Sr5(PO4)3Br (P63/m); HSE06; calculated minimum vertical gap between the valence and conduction bands 6.71 eV; calculated band gap in the presence of spin-orbit coupling 6.69 eV
Rb₃(B₁₂H₁₂)Cl (R-3m); GW (G0W0@r2SCAN); calculated minimum vertical gap between the valence and conduction bands 8.01 eV; VBM quasiparticle weight Z 0.82; spectral weight of the quasiparticle peak at the CBM 0.86; calculated band gap in the presence of spin-orbit coupling 8.00 eV; calculated minimum vertical band gap in the presence of SOC 8.00 eV
CsMnSn₂Cl₈ (P-1); r2SCAN+U+rVV10; calculated minimum vertical gap between the valence and conduction bands 0.98 eV; calculated band gap in the presence of spin-orbit coupling 0.95 eV
C₃H₅F₅N₂O₂V₂ (P2₁); HSE06; calculated minimum vertical gap between the valence and conduction bands 4.44 eV
KMnHP₃O₁₀ (P-1); HSE06; calculated minimum vertical gap between the valence and conduction bands 3.15 eV
Cu₄IBr₂Cl (I-42m); HSE06; calculated minimum vertical gap between the valence and conduction bands 2.37 eV; calculated band gap in the presence of spin-orbit coupling 2.28 eV; calculated minimum vertical band gap in the presence of SOC 2.28 eV
Tl2MgSiS4 (I-42m); HSE06; calculated minimum vertical gap between the valence and conduction bands 1.55 eV; calculated band gap in the presence of spin-orbit coupling 1.23 eV; calculated minimum vertical band gap in the presence of SOC 1.34 eV
LiOsO2F2 (P21/c); HSE06; calculated minimum vertical gap between the valence and conduction bands 2.07 eV
KCeZnSe₃ (Cmcm); r2SCAN+rVV10; calculated minimum vertical gap between the valence and conduction bands 1.05 eV
TbWO₄Br (P-1); HSE06 (remark: 4f levels left out); calculated minimum vertical gap between the valence and conduction bands 3.96 eV; calculated band gap in the presence of spin-orbit coupling 3.61 eV; calculated minimum vertical band gap in the presence of SOC 3.88 eV
NaCdAsO4 (Pnma); HSE06; calculated minimum vertical gap between the valence and conduction bands 4.06 eV; calculated band gap in the presence of spin-orbit coupling 4.06 eV
Pd(BF4)F (P4/n); HSE06; calculated minimum vertical gap between the valence and conduction bands 3.35 eV
Cs₂KCuCl₆ (Fm-3m); r2SCAN+rVV10; calculated minimum vertical gap between the valence and conduction bands 0.98 eV
LaTbNBr₃ (C2/m); r2SCAN+rVV10 (remark: 4f levels left out); calculated minimum vertical gap between the valence and conduction bands 2.75 eV
NaBa₄Pu₃O₁₂ (C2/m); r2SCAN+U; calculated minimum vertical gap between the valence and conduction bands 1.56 eV; calculated band gap in the presence of spin-orbit coupling 1.56 eV
V₂O₃F (Amm2); HSE06; calculated minimum vertical gap between the valence and conduction bands 2.17 eV